{"formula": "SrCaU2O8", "sg": "R-3m", "xc": "DFT (r2SCAN)", "bulk modulus [GPa]": 150}
{"formula": "Y2IrO6", "sg": "P42/mnm", "xc": "DFT (r2SCAN)", "bulk modulus [GPa]": 169}